DFT results

tetragonal Ca1 La2 Sb2 Te3 (space group #129) by r²SCAN+rVV10 → volume 31.3 Å³/atom
monoclinic Ag1 Au2 Ga2 O6 Sc1 (131̄) surface (space group #12) by r²SCAN → surface energy 0.80 J/m2
tetragonal Al1 Ga1 Ge1 Hf1 (114) surface (space group #119) by r²SCAN → work function 4.30 eV
hexagonal Cu1 N2 Re1 (space group #187) by r²SCAN → formation energy -0.17 eV/atom
Lu2HgSe2S2 (space group C2/m), (001) surface by r²SCAN+rVV10 → ionization energy 6.88 eV
cubic Ag6 Mg9 Ni1 (space group #221) by r²SCAN → calculated band gap 0.00 eV
monoclinic Cr8 Se13 (100) surface (space group #12), slab: large by the study of adsorption in BEEF-vdW (on RPBE's structures) → spread of the adsorption energy of H over BEEF-vdW's ensemble 0.10 eV, spread of the adsorption energy of OH over BEEF-vdW's ensemble 0.12 eV, spread of the adsorption energy of H less that of OH over BEEF-vdW's ensemble 0.10 eV
Cs4KVWO4F8 (space group Pmm2) by r²SCAN → bulk modulus 26 GPa
monoclinic C1 Y3 (space group #12) by r²SCAN+D4, with faces that a learned potential relaxed and DFT didn't → formation energy of a 5 nm particle, from slabs that a learned potential relaxed and DFT didn't -0.025 eV per atom
Lu2In4O9 (space group P63cm) by r²SCAN → volume 13.5 Å³/atom
Co12Zn4N3 (space group Im-3m), interstitial H by r²SCAN → binding energy of one added H atom -0.17 eV, volume that one added H atom takes up 1.5 Å³, change of the cell's net moment with one H atom added -3.4 μB, net moment lost on adding one H atom 3.40 μB
tetragonal VAs₂ (vanadium diarsenide) (space group #140), (211)-oriented surface by r²SCAN → surface energy 1.00 J/m2